Computed values

a-In–Ga–Zn–O with cation ratio In:Ga:Zn = 4:1:1, O atom (neighbours In at 2.09 Å (which has 5 O), In at 2.18 Å (5 O), In at 2.27 Å (5 O), In at 2.41 Å (5 O); 2.61 Å from the defect) at an O vacancy (charge 0; the missing O was bonded to 2 In and 1 Ga; nearest metals In at 1.6 Å, In at 1.8 Å, Ga at 2.8 Å, In at 3.2 Å and In at 3.9 Å) / r²SCAN ΔSCF (remark: not checked against measurements; a learned potential made the glass; includes a lasting rearrangement of the glass) / core-level O 1s binding-energy shift (relative to its element's mean in the defect-free film) 0.06 eV
a-In–Ga–Zn–O with cation ratio In:Ga:Zn = 2:2:1, O atom (neighbours Ga at 1.80 Å (which has 4 O), Ga at 1.80 Å (4 O); 2.92 Å from the defect) at interstitial H (charge -1; as H on metal; nearest metals Ga at 1.7 Å, Zn at 1.8 Å, Zn at 2.7 Å, Ga at 3.0 Å and Ga at 3.1 Å) / HSE06 ΔSCF on r²SCAN geometries (remark: not checked against measurements; a learned potential made the glass; usually not the lowest form at this charge; without the cell's charged background, about 0.2 eV higher per unit of positive charge) / core-level O 1s binding-energy shift (relative to its element's mean in the defect-free film) -0.28 eV
monoclinic HfO2, complex formed by the hafnium vacancy and hydrogen at an interstitial site (V_Hf–H_i), charge -1, atom: O with 1 H at 0.97 Å and 2 Hf at 2.07 to 2.14 Å, 1.0 Å from the defect / HSE06 ΔSCF on r²SCAN geometries (remark: such values missed their lab check) / core-level O 1s binding-energy shift (relative to the same site in the perfect crystal) 1.28 eV / core-level O 1s binding-energy shift (relative to the mean over O's sites in the perfect crystal) 1.02 eV
ordered Hf0.5Zr0.5O2 [Pc, #7], gold on the hafnium site (Au_Hf), polar orthorhombic phase, Hf and Zr in alternate (001) planes, charge -3, atom: O with 2 Zr at 2.05 to 2.17 Å and 1 Hf at 2.07 Å, 2.4 Å from the defect / HSE06 ΔSCF on r²SCAN geometries (remark: such values missed their lab check) / core-level O 1s binding-energy shift (relative to the same site in the perfect crystal) -1.19 eV / core-level O 1s binding-energy shift (relative to the mean over O's sites in the perfect crystal) -0.95 eV
InGaZnO4 with an amorphous structure, O atom (neighbours Zn at 1.94 Å (which has 5 O), Zn at 2.06 Å (4 O), In at 2.08 Å (5 O), In at 2.17 Å (5 O)), pristine structure from quench run 1 / r²SCAN ΔSCF (remark: not checked against measurements; a learned potential made the glass) / core-level O 1s binding-energy shift (relative to its element's mean in the defect-free film) -0.02 eV
monoclinic HfO2(001) film on an amorphous SiO2 substrate, O atom (bonded to 2 Si at 1.69 to 1.70 Å and 1 Hf at 2.32 Å; 6.4 Å from the defect's centre; 0.6 Å into the amorphous SiO2 from the interface) at interstitial H (charge +1; 0.4 Å into the amorphous SiO2 from the interface) in a stack / PBEsol ΔSCF on HSE06 geometries (remark: atoms' shifts narrowly missed their lab check; one small model of the interface; includes this model's interface dipole) / core-level O 1s binding-energy shift (relative to the mean line inside the monoclinic HfO2 without the defect) 2.18 eV / initial-state part of the O 1s shift (relative to the mean line inside the monoclinic HfO2 without the defect) 1.21 eV / final-state (screening) part of the O 1s shift (relative to the mean line inside the monoclinic HfO2 without the defect) 0.97 eV
(2×2)-O/Ru(0001) (0.25 ML, hcp hollow), O atom (bonded to H and C, and to Ru of the surface; donating an H bond to O) of intact adsorbed tBuOH, surface concentration Γ = 0.99 nm⁻² / RPBE ΔSCF on r²SCAN+rVV10 geometries (remark: not checked against measurements) / core-level O 1s binding-energy shift (relative to O bonded to H and C in gaseous tBuOH, after adding the adsorbate-free surface's work function) -0.66 eV
amorphous SiO2 with 4.1 Si-CH3 per nm², O atom (in O2; bonded to O, and to Si of the surface) of reacted O2 (turned into CH3O2 (with CH3 from the slab, on Si)), coverage 0.69 per nm² / PBEsol ΔSCF on r²SCAN+rVV10 geometries (remark: not checked against measurements; one small patch, and a learned potential made the glass; other products may be lower) / core-level O 1s binding-energy shift (relative to O bonded to 2 H in gaseous H2O) -1.58 eV
SiO2/Si(001) (model 2), O atom (bonded to 2 Si at 1.60 to 1.74 Å with an angle of 120°; 2.3 Å from the defect's centre; 0.6 Å into the amorphous SiO2 from the interface) at interstitial H (charge -1; at the interface) in a stack / HSE06 ΔSCF (remark: atoms' shifts narrowly missed their lab check; one small model of the interface) / core-level O 1s binding-energy shift (relative to the same atom without the defect) -1.35 eV
β-Ga2O3 [C2/m, #12], fluorine on the oxygen site (F_O), charge +1, on the O site with 3 Ga at 1.84 to 1.94 Å, atom: O with 4 Ga at 1.90 to 2.06 Å, 2.7 Å from the defect / HSE06 ΔSCF on r²SCAN geometries (remark: such values missed their lab check) / core-level O 1s binding-energy shift (relative to the same site in the perfect crystal) 0.66 eV / core-level O 1s binding-energy shift (relative to the mean over O's sites in the perfect crystal) 0.76 eV
anatase (TiO2), complex formed by fluorine on the oxygen site and yttrium on the titanium site (F_O–Y_Ti), charge 0, atom: O with 2 Ti at 1.91 to 1.92 Å and 1 Y at 2.23 Å, 2.2 Å from the defect / PBEsol ΔSCF on r²SCAN geometries (remark: such values missed their lab check) / core-level O 1s binding-energy shift (relative to the perfect crystal) -0.22 eV
amorphous In-Ga oxide (In:Ga = 3:1), O atom (neighbours Ga at 1.94 Å (which has 6 O), In at 2.06 Å (6 O), In at 2.12 Å (6 O)), defect-free, quenched sample 4 / HSE06 ΔSCF on r²SCAN geometries (remark: not checked against measurements; a learned potential made the glass) / core-level O 1s binding-energy shift (relative to its element's mean in the defect-free film) -0.41 eV
amorphous Al2O3 film on ZnO(11-20), O atom (bonded to 3 Al at 1.82 to 1.89 Å; 1.9 Å into the amorphous Al2O3 from the interface) in a stack / PBEsol ΔSCF on HSE06 geometries (remark: atoms' shifts narrowly missed their lab check; one small model of the interface; includes this model's interface dipole) / core-level O 1s binding-energy shift (relative to the mean line inside the ZnO) 0.42 eV / initial-state part of the O 1s shift (relative to the mean line inside the ZnO) -0.67 eV / final-state (screening) part of the O 1s shift (relative to the mean line inside the ZnO) 1.09 eV
amorphous Al2O3 on amorphous In3GaZn2O8, O atom (bonded to 1 Ga at 1.88 Å, 2 Zn at 1.95 to 2.05 Å and 1 In at 2.31 Å; 5.3 Å from the defect's centre; 6.9 Å into the amorphous In3GaZn2O8 from the interface) at an O vacancy with added 2 F (charge 0; 6.6 Å into the amorphous In3GaZn2O8 from the interface) in a stack / HSE06 ΔSCF (remark: atoms' shifts narrowly missed their lab check; one small model of the interface; includes a wider rearrangement of the stack) / core-level O 1s binding-energy shift (relative to the same atom without the defect) 0.71 eV
bixbyite In2O3 [Ia-3, #206], cadmium on the indium site (Cd_In), charge -1, on the In site with 6 O at 2.13 to 2.23 Å, atom: O with 3 In at 2.11 to 2.17 Å and 1 Cd at 2.35 Å, 2.3 Å from the defect / r²SCAN ΔSCF (remark: such values missed their lab check) / core-level O 1s binding-energy shift (relative to the perfect crystal) -0.66 eV / initial-state part of the O 1s shift (relative to the perfect crystal) -0.64 eV / final-state (screening) part of the O 1s shift (relative to the perfect crystal) -0.02 eV
ZnO, ruthenium on the zinc site (Ru_Zn), charge +2, atom: O with 1 Ru at 1.89 Å and 3 Zn at 2.05 to 2.11 Å, 1.9 Å from the defect / r²SCAN ΔSCF (remark: such values missed their lab check) / core-level O 1s binding-energy shift (relative to the perfect crystal) 1.56 eV / initial-state part of the O 1s shift (relative to the perfect crystal) 1.98 eV / final-state (screening) part of the O 1s shift (relative to the perfect crystal) -0.42 eV